Calculated properties

Within HISS + transition-state theory with r²SCAN prefactors, missing oxygen atom in a low-density amorphous InGaZnO₄ network of 5.53 g/cm³ (168-atom sample no. 3) (remark: a learned potential made the glass; not checked against measurements; corrected for the glass's own relaxation) is found to have a log10(D [cm²/s]) (q = +2, T = 100 °C) of -20.2, a log10(D [cm²/s]) (q = +2, T = 200 °C) of -15.7, a log10(D [cm²/s]) (q = +2, T = 300 °C) of -12.9 and a log10(D [cm²/s]) (q = +2, T = 400 °C) of -11.1. interstitial H in amorphous In-Ga-Zn oxide (In:Ga:Zn = 4:2:3) (168-atom sample no. 1) was studied in r²SCAN + transition-state theory (remark: a learned potential made the glass; the activation energy is too high, to judge by measurements), where its log10(D [cm²/s]) (q = +1, T = 100 °C) equals -19.8, its log10(D [cm²/s]) (q = +1, T = 200 °C) equals -15.8, its log10(D [cm²/s]) (q = +1, T = 300 °C) equals -13.1 and its log10(D [cm²/s]) (q = +1, T = 400 °C) equals -11.3. Within DD-PBE0 + transition-state theory with r²SCAN prefactors, hydrogen interstitial defect in a-In-Ga-O, In/Ga = 1/5 (180-atom sample no. 1) (remark: a learned potential made the glass; the activation energy is too high, to judge by measurements) is found to have a log10(D [cm²/s]) (q = +1, T = 100 °C) of -20.4, a log10(D [cm²/s]) (q = +1, T = 200 °C) of -16.3, a log10(D [cm²/s]) (q = +1, T = 300 °C) of -13.7 and a log10(D [cm²/s]) (q = +1, T = 400 °C) of -11.9. oxygen vacancy (V_O) in a-Ga₂O₃ (180-atom sample no. 2) was studied in DD-PBE0 + transition-state theory with r²SCAN prefactors (remark: a learned potential made the glass; not checked against measurements), where its log10(D [cm²/s]) (q = +2, T = 100 °C) equals -26.1, its log10(D [cm²/s]) (q = +2, T = 200 °C) equals -20.8, its log10(D [cm²/s]) (q = +2, T = 300 °C) equals -17.5 and its log10(D [cm²/s]) (q = +2, T = 400 °C) equals -15.2. Within HSE06 (relaxed in HSE06) + transition-state theory with r²SCAN prefactors, an O vacancy in amorphous Ga-Zn oxide (Ga:Zn = 5:1) (174-atom sample no. 2) (remark: a learned potential made the glass; not checked against measurements) is found to have a log10 of the defect diffusion coefficient in cm²/s at 100 °C, with the Fermi level at the CBM and trapping at charge 0 of -31.3, a log10 of the defect diffusion coefficient in cm²/s at 200 °C, with the Fermi level at the CBM and trapping at charge 0 of -24.7, a log10 of the defect diffusion coefficient in cm²/s at 300 °C, with the Fermi level at the CBM and trapping at charge 0 of -20.4 and a log10 of the defect diffusion coefficient in cm²/s at 400 °C, with the Fermi level at the CBM and trapping at charge 0 of -17.4. interstitial H in amorphous In-Ga-Zn oxide (In:Ga:Zn = 2:2:1) (168-atom sample no. 3) was studied in r²SCAN + transition-state theory (remark: a learned potential made the glass; the activation energy is too high, to judge by measurements), where its log10 of the defect diffusion coefficient in cm²/s at 300 °C, with the Fermi level at the CBM and trapping at charge -1 equals -12.4 and its log10 of the defect diffusion coefficient in cm²/s at 400 °C, with the Fermi level at the CBM and trapping at charge -1 equals -10.8. O-vacancy defect in a-In-Ga-Zn-O of metal composition In:Ga:Zn = 3:1:1 (atomic) (mean over samples) was studied in HISS + transition-state theory with r²SCAN prefactors (remark: a learned potential made the glass; not checked against measurements), where its log10(D [cm²/s]) (q = +2, T = 100 °C) equals -21.3, its log10(D [cm²/s]) (q = +2, T = 200 °C) equals -17.0, its log10(D [cm²/s]) (q = +2, T = 300 °C) equals -14.2 and its log10(D [cm²/s]) (q = +2, T = 400 °C) equals -12.3. hydrogen interstitial defect in a-In-Zn-O, In/Zn = 2/1 (168-atom sample no. 6) was studied in HSE06 (relaxed in HSE06) + transition-state theory with r²SCAN prefactors (remark: a learned potential made the glass; the activation energy is too high, to judge by measurements; the highest saddle's energy is only estimated), where its log10(D [cm²/s]) (q = +1, T = 100 °C) equals -15.3, its log10(D [cm²/s]) (q = +1, T = 200 °C) equals -12.5, its log10(D [cm²/s]) (q = +1, T = 300 °C) equals -10.7 and its log10(D [cm²/s]) (q = +1, T = 400 °C) equals -9.4. an O vacancy in amorphous In-Zn oxide (In:Zn = 1:1) (162-atom sample no. 1) was studied in HSE06 (relaxed in HSE06) + transition-state theory with r²SCAN prefactors (remark: a learned potential made the glass; not checked against measurements; corrected for the glass's own relaxation), where its log10(D [cm²/s]) (q = +2, T = 100 °C) equals -16.3, its log10(D [cm²/s]) (q = +2, T = 200 °C) equals -13.1, its log10(D [cm²/s]) (q = +2, T = 300 °C) equals -11.1 and its log10(D [cm²/s]) (q = +2, T = 400 °C) equals -9.7. interstitial H in amorphous In-Ga-Zn-O with an In:Ga:Zn atomic ratio of 1:3:2 (mean over samples) was studied in r²SCAN + transition-state theory (remark: a learned potential made the glass; the activation energy is too high, to judge by measurements), where its log10 of the defect diffusion coefficient in cm²/s at 100 °C, with the Fermi level at the CBM and trapping at charge -1 equals -18.7, its log10 of the defect diffusion coefficient in cm²/s at 200 °C, with the Fermi level at the CBM and trapping at charge -1 equals -15.0, its log10 of the defect diffusion coefficient in cm²/s at 300 °C, with the Fermi level at the CBM and trapping at charge -1 equals -12.6 and its log10 of the defect diffusion coefficient in cm²/s at 400 °C, with the Fermi level at the CBM and trapping at charge -1 equals -10.9. Within HISS + transition-state theory with r²SCAN prefactors, hydrogen interstitial defect in a-In-Ga-O, In/Ga = 3/1 (180-atom sample no. 7) (remark: a learned potential made the glass; the activation energy is too high, to judge by measurements; the highest saddle's energy is only estimated) is found to have a log10(D [cm²/s]) (q = +1, T = 100 °C) of -17.6, a log10(D [cm²/s]) (q = +1, T = 200 °C) of -14.2, a log10(D [cm²/s]) (q = +1, T = 300 °C) of -12.0 and a log10(D [cm²/s]) (q = +1, T = 400 °C) of -10.4. oxygen vacancy in amorphous Ga–Zn–O (Ga:Zn = 2:1) (168-atom sample no. 5) was studied in HSE06 (relaxed in HSE06) + transition-state theory with r²SCAN prefactors (remark: a learned potential made the glass; not checked against measurements; a lower path may be missing), where its log10(D [cm²/s]) (q = +2, T = 100 °C) equals -21.2, its log10(D [cm²/s]) (q = +2, T = 200 °C) equals -17.4, its log10(D [cm²/s]) (q = +2, T = 300 °C) equals -14.9 and its log10(D [cm²/s]) (q = +2, T = 400 °C) equals -13.1. hydrogen interstitial defect in a-In-Ga-O, In/Ga = 2/1 (180-atom sample no. 5) was studied in DD-PBE0 + transition-state theory with r²SCAN prefactors (remark: a learned potential made the glass; the activation energy is too high, to judge by measurements), where its log10(D [cm²/s]) (q = +1, T = 100 °C) equals -17.6, its log10(D [cm²/s]) (q = +1, T = 200 °C) equals -14.2, its log10(D [cm²/s]) (q = +1, T = 300 °C) equals -12.1 and its log10(D [cm²/s]) (q = +1, T = 400 °C) equals -10.5. Within HISS + transition-state theory with r²SCAN prefactors, O-vacancy defect in a-In-Ga-Zn-O of metal composition In:Ga:Zn = 2:1:1 (atomic) (171-atom sample no. 5) (remark: a learned potential made the glass; not checked against measurements) is found to have a log10(D [cm²/s]) (q = +2, T = 100 °C) of -23.7, a log10(D [cm²/s]) (q = +2, T = 200 °C) of -18.9, a log10(D [cm²/s]) (q = +2, T = 300 °C) of -15.9 and a log10(D [cm²/s]) (q = +2, T = 400 °C) of -13.7. Within DD-PBE0 + transition-state theory with r²SCAN prefactors, hydrogen interstitial defect in a-In-Zn-O, In/Zn = 5/1 (mean over samples) (remark: a learned potential made the glass; the activation energy is too high, to judge by measurements) is found to have a log10 of the defect diffusion coefficient in cm²/s at 100 °C, with the Fermi level at the CBM and trapping at charge -1 of -17.4, a log10 of the defect diffusion coefficient in cm²/s at 200 °C, with the Fermi level at the CBM and trapping at charge -1 of -14.0, a log10 of the defect diffusion coefficient in cm²/s at 300 °C, with the Fermi level at the CBM and trapping at charge -1 of -11.9 and a log10 of the defect diffusion coefficient in cm²/s at 400 °C, with the Fermi level at the CBM and trapping at charge -1 of -10.3. interstitial hydrogen in amorphous In₂O₃ (180-atom sample no. 3) was studied in HSE06 + transition-state theory with r²SCAN prefactors (remark: a learned potential made the glass; the activation energy is too high, to judge by measurements), where its log10(D [cm²/s]) (q = +1, T = 100 °C) equals -18.6, its log10(D [cm²/s]) (q = +1, T = 200 °C) equals -15.0, its log10(D [cm²/s]) (q = +1, T = 300 °C) equals -12.6 and its log10(D [cm²/s]) (q = +1, T = 400 °C) equals -11.0.